* ilmenite cadmium metastannate (R3̄): SevenNet-0 (machine-learned potential) arithmetic mean of the Voigt and Reuss shear moduli 39.39 GPa, Hill Young's modulus E_H 107.5 GPa, C11 229.4 GPa, C12 126.6 GPa, C13 88.92 GPa, C33 161.5 GPa
* BaPbHgO₂Br₂ (Cm), (010) surface plane, film 4.1 angstroms in thickness: GGA-PBEsol specific surface energy 0.3 J/m²
* intermetallic CoPd, thin (0001)-oriented layer, film thickness ~8 Å, {111}-oriented with respect to the parent cubic axes, Pt in place of the outermost Pd: r2SCAN meta-GGA workfunction 5.3 eV
* Ba₃OS₂ (P3̄m1), neutral vacant O site, periodic cell with 24 atoms: r2SCAN meta-GGA mean outward displacement of first-shell atoms from the defect site 0.148 Å, greatest distance moved by any host atom 0.150 Å
* intermetallic Sc₂HfRu₃ (P4/mmm), (101) surface plane, film 12.1 angstroms in thickness: WC workfunction 3.6 eV
* YNiSi (yttrium nickel silicide) (I4₁md): HISS electronic density of states near the Fermi level (within about 0.4 eV) 0.458 states/eV per atom
* palladium, (311) surface plane, film 10.5 angstroms in thickness: HISS electronic density of states near the Fermi level (within about 0.2 eV) 0.870 states/eV per atom
* Sc₃GeS₂ (P3̄m1), substitutional Co impurity at the Ge site, 1 of 4 replaced: GGA-PBEsol ΔE_sub 1.8 eV